With PBE+D3, we obtain for ZnCdSe2O6 (P21/c) a hole mass (harmonic mean over directions) of 2.401 m_e.
With SevenNet-0 (machine-learned potential), we obtain for neutral interstitial O (O_i) in NbC (#194) (36-atom host supercell, Nb-rich regime) a defect formation energy of 0.22 eV.
In the lab, ZnGeP2 (I-42d) shows an electron affinity of 3.58 eV. Calculations on the (110) surface of chalcopyrite ZnGeP2 (I-42d) (7.8 Å film) with PBE yield an electron affinity of 4.62 eV.
Calculations on a neutral vacancy on the Cs sublattice (V_Cs) (site 3 of 3) in CsMnCl3 (#160) (supercell size: 30 atoms) with PBEsol yield a mean outward shift of the defect site's first shell of neighbours of 0.037 Å and a largest shift of a host atom of 0.195 Å.
Calculations on a (001)-oriented surface of B20 CrSi (11.4-Å-thick slab) with PBEsol (remark: doubtful) yield a surface energy of 2.54 J/m².
Calculations on a (11-20)-oriented surface of ZrSiC2 (#156) (8.2-Å-thick slab) with PBEsol (remark: doubtful: the cells may differ in a second way, such as a distortion that only some of them made, so their differences needn't come from the stated change) yield a surface energy of 1.30 J/m².
Calculations on ScGa3O6 (#146) with PBEsol yield a mean electron mass of 0.31 electron masses.
Calculations on a 2D slab of YCl (#166) (2 layers thick) with PBEsol yield a density of states within about 0.2 eV of the Fermi level of 1.777 states/eV per atom.
Calculations on a (100)-oriented surface of Na4ZrCO6 (#5) (4.7-Å-thick slab) with LDA (remark: doubtful: it includes the strain energy of another functional's geometry) yield a surface energy of 0.65 J/m².
Calculations on a (110)-oriented surface of ordered Sc0.5Al0.5N (#123) (10.7-Å-thick slab) with PBEsol yield a surface energy of 1.15 J/m².
Calculations on Bi substituting for Sn (site 2 of 2) in Sn3GeO8 (Immm) (1 in 6) with r2SCAN+D3(BJ) yield a calculated widest gap near the Fermi level of 0.440 eV and a calculated gap between filled and empty levels of 0.000 eV.
Calculations on In substituting for Sn (In_Sn) (next to 3 S and 3 Se) in ordered SnSSe0.5Te0.5 (#156) (site fraction 1/8) with PBEsol+D3(BJ) yield a density of states within about 0.4 eV of the Fermi level of 0.285 states/eV per atom.
Calculations on a (100)-oriented surface of RuB2-type OsB2 (4.3-Å-thick slab) with PBE yield a work function of 5.04 eV.
Calculations on the (11-20) surface of MgZnSSe (R3m) (8.1 Å film) with HSE06@PBE yield a calculated smallest direct gap of 3.530 eV.
Calculations on a (10-11)-oriented surface of Pd2Cu3 (#166) (4.7-Å-thick slab) with PBE yield a density of states within about 0.2 eV of the Fermi level of 0.830 states/eV per atom.
Calculations on Bi substituting for Si (Bi_Si) (site 2 of 2) in ordered Si0.75Ge0.25O2 (#65) (site fraction 1/6) with PET-OMat-S (machine-learned potential) yield a substitution energy of 7.17 eV.